Computed values

Calculations on trisodium antimonate (Na3SbO4) (P2/c) with DFT-r2SCAN yield a C44 of 57.2 GPa, a C55 of 58.0 GPa, a C66 of 38.7 GPa, a C15 of 11.6 GPa, a C25 of -13.8 GPa and a C35 of -9.7 GPa.

With r²SCAN+rVV10, we obtain for YAsTe (Pnma) an Y-site Vzz of -0.58 ×10²¹ V/m², an asymmetry parameter of the electric field gradient at Y of 0.52, an As-site Vzz of -27.8 ×10²¹ V/m², an asymmetry parameter of the electric field gradient at As of 0.35, a size of the As NMR quadrupolar coupling CQ of 209 MHz and a highest As NQR frequency of 107 MHz.